Calculated properties

We ran PBE0-D3(BJ)//ωB97X-D3(BJ) on the gas-phase dissociative ionization e⁻ + OMCTS → C8H23O4Si4 (SMILES [CH2][Si]1(C)O[Si](C)(C)O[Si](C)(C)O[Si](C)(C)O1) + H⁺ + 2 e⁻ (parent molecule: octamethylcyclotetrasiloxane) (remark: not checked against measurements) and found that its thermochemical threshold energy at 0 K is 17.84 eV.

We ran r2SCAN+rVV10//rev-vdW-DF2 on the reaction Ti(CH3CH(CH2)CH3)CpCl2* + H* → TiCpCl2* + CH3CH(CH3)CH3* on Al-terminated Al3Ti(110) (remark: the same calculation in rev-vdW-DF2 missed its lab check) and found that its activation barrier from the separately adsorbed reactants is 0.78 eV.

We ran B2GP-PLYP-D3(BJ)//ωB97X-D3(BJ) on the gas-phase dissociative electron attachment e⁻ + SiCl3(NCO) → SiCl2(NCO)⁻ + Cl (remark: not checked against measurements) and found that its thermochemical threshold energy at 0 K is 1.84 eV.

We ran scalar-relativistic r2SCAN on an isolated system of one neutral nitrogen atom and one neutral bromine atom (lowest state identified, spin-unrestricted SCF) (remark: spin-contaminated, so the true ground state's may differ) and found that its net number of unpaired spins (0.3 Å apart) is 2.

We ran RPBE//rev-vdW-DF2 on CO adsorbed on Al-terminated Al3Ta(110) (remark: the same calculation in rev-vdW-DF2 missed its lab check) and found that its adsorption energy (negative if bound) is -0.51 eV and its formation energy (against CH4(g), H2O(g) and H2(g)) is 2.21 eV.

We ran ωB97M-V on the gas-phase reaction Al(acac)3 + H2O → Al(OH)(acac)2 + Hacac (acac: acetylacetonato) (remark: not checked against measurements; the barrier from the reactants' complex may be much higher) and found that its activation enthalpy at 298 K (one step, from separated reactants) is 84.5 kJ/mol, its Gibbs energy of activation at 298 K and 1 bar (one step, from separated reactants) is 128 kJ/mol, its Gibbs energy of activation at 500 K and 1 bar (one step, from separated reactants) is 158 kJ/mol, its Gibbs energy of activation at 700 K and 1 bar (one step, from separated reactants) is 189 kJ/mol and its activation entropy at 298 K and 1 bar (one step, from separated reactants) is -144 J/(mol K).

When a single Cl atom on freestanding graphene with one C monovacancy (saddle-point configuration for penetration) is calculated with rev-vdW-DF2 on r2SCAN+rVV10 geometries, the net spin moment is 1 μB.

We ran CCSD(T)//ωB97X-D3(BJ) on the gas-phase ligand exchange Al(CH3CH(CH3)O)(CH3)2 + SiH2Cl2 → Al(CH3)2Cl + SiH2ClOCH(CH3)2 (remark: not checked against measurements) and found that its reaction enthalpy at 298 K is -45.2 kJ/mol.

When the reaction Ni(iPr-dad)2(g) + 3 Al(CH3)3(g) → NiAl3(s) + 6 CH3CCH(g) + 3/2 C2H2(g) + 4 HCN(g) + 14 H2(g) (iPr-dad: 1,4-diisopropyl-1,4-diazabutadiene) is calculated with optB88-vdW//rev-vdW-DF2 (remark: this method missed its lab check, putting depositions too far uphill), the electronic reaction energy is 25.05 eV, the reaction free energy with each gas at 1 bar (200 °C) is 7.70 eV, the reaction free energy with each gas at 1 bar (300 °C) is 4.78 eV and the reaction free energy with each gas at 1 bar (400 °C) is 1.85 eV.

When the gas-phase ion-pair formation e⁻ + Lu(OH)2 → Lu(OH)⁺ + OH⁻ + e⁻ is calculated with B2GP-PLYP-D3(BJ)//ωB97X-D3(BJ) (remark: not checked against measurements), the thermochemical threshold energy at 0 K is 9.32 eV.

We ran r2SCAN+rVV10 on the reaction C4H10O3P* + H2O → BuPO3H2 + OH* at a full inhibitor layer of butylphosphonic acid (bound by BuPO3H2 + OH* → PC4H10O3* + H2O; 3.4 per nm²) on amorphous SiO₂ with 4.1 OH/nm² (1.45 nm² supercell) (remark: one patch of a glass that a learned potential made; the slab has a lower form) and found that its length of the new O-Si bond in the product is 1.60 Å.

We ran LAK on r2SCAN geometries on a Zn atom (bonded to 4 O; 3.96 Å from the defect) at an O vacancy holding one H (charge -1; as H on metal; the missing O was bonded to 1 In and 3 Zn; nearest metals Zn at 1.5 Å, Zn at 1.8 Å, In at 2.0 Å, Zn at 2.5 Å and Zn at 3.1 Å) in a-InZnO (In:Zn = 1:3) (remark: such values missed their lab check; a learned potential made the glass; it may ionize in a larger cell; metals trap two of the electrons, and in HSE06 such forms are almost never as stable as charge +1; the sign means little, as η is near 1) and found that its quadrupole coupling C_Q of ⁶⁷Zn is 12.5 MHz.